DFT results

Crystal	Space group	Theory	Longitudinal piezoelectric e constant maximised over direction [C m⁻²]	Maximum longitudinal piezoelectric strain constant [pC/N]	Highest shear-mode piezoelectric charge coefficient [pC/N]	abs(dh) [pC/N]	Maximum longitudinal piezoelectric voltage coefficient [mV m/N]	Highest thickness coupling coefficient k_t² [%]
hexagonal ordered Ba0.5Sr0.5As	#189	r2SCAN+rVV10 and r2SCAN	0.03	0.7	1.4	0.0	7.8	0.0
Cu4HfS4	I-42m	r²SCAN	0.05	0.5	2.6	0.0	6.6	0.0
MnAl2Se2S2	C2	r2SCAN and HSE06	0.17	2.8	7.3	0.1	42.6	0.5
chalcopyrite AgAlTe2	-	r2SCAN+rVV10 and r2SCAN	0.10	2.2	5.6	0.0	26.2	0.2
rhombohedral Ta3AsP6O24	#146	r²SCAN	0.97	12.1	23.9	0.2	64.4	4.9
tetragonal ordered ZnSe0.2S0.8	#119	r²SCAN	0.11	1.2	2.0	0.0	15.1	0.1
tetragonal Ba2Ag2TeSeF2	#99	r²SCAN	0.00	1.4	1.7	0.4	11.9	0.0
orthorhombic Na2SbF5	#19	r²SCAN	0.08	2.8	6.9	0.0	51.5	0.3
monoclinic Ta3SBr7	#8	r2SCAN+rVV10 and r2SCAN	0.20	6.1	6.8	4.6	142	2.7
InGaAsP	R3m	r2SCAN+rVV10 and r2SCAN	0.17	1.8	3.4	0.1	14.5	0.2
orthorhombic SrAl2SiO3N2	#19	r²SCAN	0.18	1.4	4.0	0.0	14.8	0.1
orthorhombic ordered Mg0.5Zn0.5O	#26	r²SCAN	1.45	15.5	19.5	1.6	156	14.2
monoclinic Mg2Si2AsP3	#5	r²SCAN	0.22	2.4	6.8	0.0	26.3	0.4
tetragonal Y3Si6N11	#100	r²SCAN	1.48	4.9	8.8	5.5	43.1	6.5
monoclinic NaLaCoWO6	#4	r2SCAN+U and HSE06	0.74	3.8	5.5	3.7	21.1	1.3
cubic CuBC4N4	#215	r²SCAN	0.12	5.8	10.1	0.0	193	0.6
hexagonal RbCd(CO3)F	#188	r²SCAN	0.02	0.5	1.0	0.0	7.9	0.0
tetragonal AuScTe2	#113	r2SCAN+rVV10 and r2SCAN	0.83	11.8	21.8	0.0	51.6	3.0
monoclinic ordered ZnTe0.5Se0.5	#8	r2SCAN+rVV10 and r2SCAN	0.03	0.4	0.5	0.3	4.0	0.0
Li8N2Se	I41md	r²SCAN	0.55	7.1	17.1	2.5	41.2	1.8
Ga3AsSe3	Cm	r2SCAN+rVV10 and r2SCAN	0.26	3.6	6.9	2.4	34.6	0.8
cubic HfAuIn	#216	r²SCAN	0.24	1.7	3.0	0.0	8.8	0.1
tetragonal BaS3	#113	r2SCAN+rVV10 and r2SCAN	0.32	5.0	9.1	0.0	49.0	1.3
cubic TaMnCoAl	#216	r²SCAN	0.69	2.3	4.0	0.0	4.8	0.2